r2SCAN meta-GGA gives cubic Rh$_7$Sn in Fm-3m, cubic (remark: doubtful: it includes the strain energy of another functional's geometry) a ΔH$_f$ of -0.13 eV atom⁻¹.

PET-MAD-S 1.6 (machine-learned potential) gives monoclinic YCuGeS$_3$ in P2$_1$/m, monoclinic a ΔH$_f$ of -1.15 eV atom⁻¹.